transition-state theory on optB88-vdW//r2SCAN+rVV10 run on pristine TiN(100), reaction RuO4 → RuO3* + O* at a full inhibitor layer of trimethoxy(propyl)silane (bound by Si(nPr)(OMe)3 → SiC5H13O2* + CH3O*; 1.7 per nm²), less one molecule per cell,, surface cell area 1.78 nm², p = 10 Pa (remark: not checked against measurements; from a constrained structure, not a true saddle; its electronic state is in doubt; other bonds change too; with estimated vibrations) finished: log10 of the net rate per site in s⁻¹, ignoring competing reactions (150 °C) = 4.3, log10 of the net rate per site in s⁻¹, ignoring competing reactions (250 °C) = 4.3, log10 of the net rate per site in s⁻¹, ignoring competing reactions (350 °C) = 4.2
hybrid DFT (HSE06) run on diamond cubic elemental silicon (space group Fd-3m), Ru_i center, global-minimum configuration found for each charge state (remark: a charge isn't stable at this strain) finished: change in formation energy at -2% biaxial strain in the (001) plane in the most favourable orientation (charge -1, Fermi level at the valence band top) = -126 meV, change in formation energy at +2% biaxial strain in the (001) plane in the most favourable orientation (charge -1, Fermi level at the valence band top) = -201 meV, change in formation energy at -1% strain under uniaxial stress along [110] in the most favourable orientation (charge -1, Fermi level at the valence band top) = -94 meV, change in formation energy at +1% strain under uniaxial stress along [110] in the most favourable orientation (charge -1, Fermi level at the valence band top) = -48 meV
r2SCAN+rVV10 run on otherwise bare Si(001)-2×1 surface with a full top layer of Ge atoms, reaction Al (second layer) + Ge (top layer) → Al (top layer) + Ge (second layer) (direct exchange between the top two layers; the two bonded atoms swap places directly, with no adatom or vacancy to help), surface supercell of 2.36 nm² finished: zero-point correction to the activation barrier (from an intermediate) = -0.04 eV, zero-point correction to the reaction energy = -0.01 eV
rev-vdW-DF2 run on splitting of chemisorbed Al(CH3)2Cl2 into adsorbed Al(CH3)2Cl and a chlorine adatom on Al-terminated RuAl(100) finished: Al-Cl distance in the transition state (breaking bond) = 3.49 Å, magnitude of the transition state's imaginary frequency (rigid slab) = 31 cm-1, net Bader charge on the adsorbate in the transition state = -1.19 e, zero-point correction to the forward barrier = -0.01 eV
optB88-vdW//rev-vdW-DF2 run on reaction RuCp2(g) + 10 HCOOH(g) → Ru(s) + 20 CO(g) + 15 H2(g) (remark: this method missed its lab check, putting depositions too far uphill) finished: electronic reaction energy = 21.60 eV, reaction free energy with each gas at 1 bar (200 °C) = 1.56 eV, reaction free energy with each gas at 1 bar (300 °C) = -1.80 eV, reaction free energy with each gas at 1 bar (400 °C) = -5.17 eV
DFT (r2SCAN) run on Mg at the Cu(111)/bcc Ta(110) coincidence interface, substituting on the most open Cu site, one solute atom per 0.78 nm², matched at 14:10 surface cells, rotated by 10.2°, Ta strained by 3.1% and -2.7% (remark: not checked against measurements; an idealized interface, with no sites tried inside the Ta) finished: segregation energy from a substitutional site in bulk Cu (negative if bound) = 0.07 eV
r2SCAN+rVV10 run on one Ne atom on free-standing monolayer h-BN with a four-atom hole (one N and its three neighbours) whose 6 rim atoms are replaced by O, at the maximum of the minimum-energy path through the sheet finished: calculated gap between the filled and empty levels at Γ (in a periodic sheet of 68 atoms) = 5.37 eV
HSE06 on r2SCAN geometries run on low-density amorphous InGaZnO4 (4.75 g/cm³), O atom (bonded to 1 In and 2 Zn; to 2 In and 2 Zn without the defect; 3.48 Å from the defect) at an O vacancy (charge 0; the missing O was bonded to 2 In and 1 Zn; nearest metals In at 1.8 Å, Zn at 2.2 Å, In at 2.5 Å, Ga at 3.3 Å and In at 3.6 Å) (remark: such values missed their lab check; a learned potential made the glass; includes a lasting rearrangement of the glass) finished: quadrupole coupling C_Q of ¹⁷O = 5.23 MHz
r2SCAN molecular dynamics run on clean (100)-oriented tungsten surface, one impact of a neutral 15 eV He atom, θ = 0° from the surface normal, impact parameter b = 1.36 Å (W, top layer) and 1.23 Å (W, depth 1.5 Å), T_slab = 0 K, depth = 0 at the topmost host atom, negative above (remark: one trajectory, not a mean) finished: kinetic energy of the slab (at 0.5 fs) = 0.00 eV, kinetic energy of the slab (at 2.9 fs) = 0.00 eV, kinetic energy of the slab (at 5.3 fs) = 0.00 eV, kinetic energy of the slab (at 7.8 fs) = 0.00 eV, kinetic energy of the slab (at 10.4 fs) = 0.01 eV, kinetic energy of the slab (at 13.3 fs) = 0.05 eV
scalar-relativistic LDA run on isolated K⁰–Ge⁰ atom pair, energies in the center-of-mass system, collision at zero impact parameter, lowest state found (remark: not checked against measurements) finished: distance of closest approach (at 1000 eV) = 0.522 Å, distance of closest approach (at 3000 eV) = 0.3507 Å
HSE06 on r2SCAN geometries run on amorphous Ga-Zn-O with Ga:Zn = 1:5, Zn atom (bonded to 4 O; 3.44 Å from the defect) at interstitial H (charge +1; as a hydroxyl; nearest metals Zn at 2.4 Å, Zn at 2.6 Å, Zn at 2.6 Å, Zn at 3.0 Å and Ga at 3.0 Å) (remark: such values missed their lab check; a learned potential made the glass) finished: quadrupole coupling C_Q of ⁶⁷Zn = 25.9 MHz
HSE06-D3(BJ)//r2SCAN+rVV10 run on a-HfO2 (6.7 OH/nm²), reaction O-H* + HfCl4 → O-HfCl3* + HCl at a full inhibitor layer of trimethoxy(phenyl)silane (bound by SiPh(OMe)3 + H* → SiC8H11O2* + CH4O; 2.5 per nm²), less one molecule per cell,, supercell area of 1.19 nm² (remark: not checked against measurements; one patch of a glass that a learned potential made; the reference layer relaxed to a lower form) finished: transition-state energy (relative to the separated reactants) = -0.84 eV, activation barrier (from the adsorbed state) = 1.77 eV, shift of the transition-state energy by the inhibitor (inhibited less uninhibited surface, each at its best site) = 0.93 eV, reaction energy (from the separated reactants to the adsorbed products) = -1.93 eV, reaction energy (from the separated reactants to the separated products) = -1.49 eV
CCSD(T)//PBE0-D3(BJ) run on gas-phase reaction Cr(CO)5(SMe2) → Cr(CO)5 + Me2S (remark: the program warned about an electronic state) finished: bond dissociation enthalpy at 298 K = 148.4 kJ/mol
transition-state theory on r2SCAN+rVV10 run on non-crystalline Si3N4 with areal densities of 4.3 F and 4.3 NH per square nanometre, reaction RuO4 → RuO4* (in which the surface's N-Si bond parts), surface cell area 1.16 nm², p = 10 Pa (remark: this method missed its lab check on sticking probabilities; its edge-sharing tetrahedra may be unusually reactive; one patch of a glass that a learned potential made; the product can fall back, so it assumes a further step that takes 1 s; the slab has a lower form; with estimated vibrations) finished: log10 of the net rate per site in s⁻¹, ignoring competing reactions (150 °C) = -9.1, log10 of the net rate per site in s⁻¹, ignoring competing reactions (250 °C) = -9.9, log10 of the net rate per site in s⁻¹, ignoring competing reactions (350 °C) = -10.4, log10 of the net rate per site in s⁻¹, ignoring competing reactions (450 °C) = -10.8
LC-ωPBE-D3(BJ)/SMD//B3LYP-D4 run on aqueous oxidation of the Si-Si bond of SiH-Si across the dimer of a nine-atom cage cut from Si(100) and capped with H (a cluster model of silicon) by H2O2, 1 M etchant, +3 explicit H2O, multi-step oxidation (remark: this method missed its lab check; in ωB97M-V/SMD it lies below a neighboring minimum, so is no barrier from that side) finished: Gibbs energy of the first transition state relative to the separated reactants (Si-O forms and 2 H transfers, 25 °C) = 112.5 kJ/mol
r2SCAN-D4//ωB97X-D3(BJ) run on gas-phase dissociative ionization e⁻ + isoprene → CH2CHC(CH2)2 + H⁺ + 2 e⁻, parent molecule: 2-methyl-1,3-butadiene finished: thermochemical threshold energy at 0 K = 17.19 eV
ωB97X-D3(BJ) run on gaseous SiHF3⁺, doublet, cation of: trifluorosilane finished: zero-point energy = 0.356 eV, lowest harmonic wavenumber = 287 cm-1, highest harmonic wavenumber = 1159 cm-1
r2SCAN on HSE06 geometries run on alpha-gallium mononitride, nearest-neighbor V_Ga–Si_Ga pair, charge +1, spin 3/2, about C1 symmetry, nucleus: N with 3 Ga at 1.92 to 1.94 Å, 3.6 Å from the atom with the most spin, mean of 2 alike (remark: a state with opposed spins is lower; the ground state is unsure; in a test radical the isotropic part was over 25% off the all-electron value) finished: isotropic ¹⁴N hyperfine coupling a = 20.0 MHz, axial ¹⁴N hyperfine coupling b (A∥ = a + 2b) = 12.6 MHz
r2SCAN+rVV10 run on clean germanium (100) surface with buckled Ge-Ge dimers and p(2×2) periodicity, etch step CF4(g) → CF3 (on 1 Ge) + F (on 1 Ge) (CF4 breaking its C-F bond), cell area 1.28 nm² (remark: not checked against measurements) finished: adsorption energy before reaction (negative if bound) = -0.22 eV, reaction energy (from the separated reactants to the product) = -1.44 eV
DFT (r2SCAN) run on the intrinsic stacking fault on (111) in a random fcc Al0.917Ag0.083 alloy, without segregation (remark: rough) finished: expansion normal to the fault = 0.07 Å
r2SCAN+rVV10 run on TiCl4 on hydroxylated SrO-terminated tetragonal SrTiO3(001) with 3.3 μ2-OH (Sr–OH–Sr) and 3.3 lattice OH per nm², not dissociated, surface concentration 0.83E14 cm-2 (remark: the real surface's reconstruction is left out; the surface is metastable, as it has a lower form; a bond of the surface opens) finished: deformation energy of the surface = 3.50 eV, deformation energy of the adsorbate = 3.13 eV, interaction energy of the deformed adsorbate and surface = -10.34 eV, nonlocal dispersion term of the adsorption energy = -0.53 eV, zero-point energy change on adsorption = 0.03 eV, highest harmonic wavenumber of the adsorbate = 637 cm-1
r2SCAN+rVV10 run on CdF2(111), reaction Cd(CH3)* + F* + Al(CH3)3(g) → Cd(CH3)2* + AlF(CH3)2(g) at a top Cd atom (originally bonded to 7 F), cell area 1.50 nm² (remark: not checked against measurements; a state may be metastable) finished: reaction energy of the ligand's uptake = 0.81 eV
HSE06 ΔSCF on r2SCAN+rVV10 geometries run on bare α-Al2O3(0001), C atom (bonded to H, 2 C and Mg; C-C 1.40 to 1.45 Å, C-Mg 2.50 Å) of intact adsorbed MgCp2, coverage 0.73 per nm² (remark: its lab check passed, but had no case like this; partly dissociated, with a bond stretched by over 18%) finished: core-level C 1s binding energy (from the vacuum level of the adsorbate-free surface, calibrated to one measured line) = 288.84 eV
ωB97M-V/SMD//B3LYP-D4 with no outer waters and a literature proton hydration energy run on aqueous half-reaction [Ru(CH3N5)(OH)(H2O)4]²⁺ + e⁻ ⇌ [Ru(CH2N5)(H2O)5]⁺, ligand, in any protonation state: 5-aminotetrazolate (remark: this method missed its lab check; the method's mean absolute error on like measurements is 0.49 V) finished: standard reduction potential vs SHE = 0.57 V
r2SCAN+rVV10 run on Al-doped, O-deficient tetragonal Hf0.5Zr0.5O2 (P42/nmc) with Al on 6.25% of cation sites and compensating vacancies on 1.56% of O sites, epitaxially strained to the (001) plane of the polar phase at -2% biaxial strain, in its own lowest-energy orientation, single Hf15Zr15Al2O63 SQS (remark: this method missed its lab check) finished: energy relative to the polar Pca21 film = 11.5 meV per formula unit
r2SCAN+rVV10 run on H-containing amorphous SiBCN (8 at.% H, simulated as Si28B24N54C8H10), reaction B-N + H2 → B-H + H-N of one molecule with one B-N bond, at a 1.46 Å bond chosen as representative, where the B under attack is bound to 2 N and 1 C and the departing N to 2 B and 1 Si, that N having back bonds at 113° and 137° to the bond (remark: the glass is a bond-switching model; other bonds change too; this glass's gap and easiest reactions may be those of defects) finished: zero-point correction to the transition-state energy (relative to the free gas and the empty glass) = 0.17 eV
ωB97X-D3(BJ) run on gaseous Ga(vinyl)2⁻, singlet, anion of: divinylgallium finished: Hirshfeld charge on the Ga atom = -0.14 e, Hirshfeld charge on each vinyl ligand = -0.43 e
DFT (r2SCAN) run on Σ5 (110)/(7-10) asymmetric tilt grain boundary with a [001] tilt axis in FCC Rh finished: radius of the largest interstitial hole, to the nearest nucleus = 2.19 Å
r2SCAN-D4//ωB97X-D3(BJ) run on gaseous InI2, name: indium diiodide (remark: not checked against measurements) finished: vertical ionization energy = 8.11 eV, adiabatic ionization energy = 7.49 eV, adiabatic electron affinity = 3.17 eV
DFT (r2SCAN) run on Ge on Ga's site with added H near the interface of amorphous HfO2 on amorphous InGa3Zn2O8, 3.3 Å into the amorphous InGa3Zn2O8 from interface 1 (remark: one site in one model; includes a wider rearrangement of the stack; not checked against measurements) finished: binding energy (positive if bound) relative to a free H atom (Fermi level at the VBM of amorphous InGa3Zn2O8) = 4.75 eV, binding energy (positive if bound) relative to a free H atom (Fermi level at mid-gap of amorphous InGa3Zn2O8) = 3.90 eV, binding energy (positive if bound) relative to a free H atom (Fermi level at the CBM of amorphous InGa3Zn2O8) = 3.04 eV
r2SCAN+rVV10 run on hydroxylated hexagonal La2O3(0001) surface with 10.0 OH/nm², reaction O-H* + ZrCp(NMe2)3 → O-Zr(C5H5)(NMe2)2* + HNMe2 (first ligand exchange), surface supercell of 1.20 nm² finished: H-N distance at the transition state (a bond that the reaction forms) = 1.37 Å, Zr-O distance at the transition state (a bond that the reaction forms) = 2.19 Å, O-H distance at the transition state (a bond that the reaction breaks) = 1.15 Å, Zr-N distance at the transition state (a bond that the reaction breaks) = 2.38 Å, lower bound on the transition state's imaginary frequency = 774 cm-1
scalar-relativistic MP2 run on isolated B⁰–Hf⁰ atom pair, most stable electronic state found, E = 0 for the dissociated atoms (remark: not checked against measurements; lacks spin-orbit coupling, which matters here; less sure, as one determinant describes the pair poorly) finished: interaction energy (1.2 Å apart) = 13.70 eV, interaction energy (1.3 Å apart) = 8.052 eV, interaction energy (1.6 Å apart) = -0.208 eV